formula; space group; functional; excess enthalpy over a mechanical mixture of R32 CaGa2As2O7 and R32 CaGa2P2O7 [meV per atom]
CaGa2AsPO7; R3; hybrid DFT (HSE06); 0.678